m-ZrO2 (P21/c) with 3.12% N and 3.12% Cl on the anion sublattice (stress-free, Zr32O60N2Cl2 cell) was studied in r2SCAN+rVV10 (remark: not checked against measurements), where its shortest axis of the pseudocubic unit cell equals 5.165 Å, its intermediate edge length of the pseudocubic cell equals 5.276 Å and its longest pseudocubic lattice parameter equals 5.287 Å.
Molybdenum at the gallium position in monoclinic Ga2O3 (charge 0, spin 3/2, on the Ga site with 6 O at a mean 2.00 Å, about Cs symmetry, nucleus: Ga with 6 O at 1.93 to 2.08 Å, 3.09 Å from the atom with the most spin, mean of 2 alike) was studied in r2SCAN on HSE06 geometries, where its ⁶⁹Ga quadrupole coupling constant equals -6.76 MHz and its local spin population from Voronoi analysis equals 0.010 electrons.